[r²SCAN and r²SCAN+rVV10] tetragonal AgInGeS4 in I-4: static dielectric constant = 8.9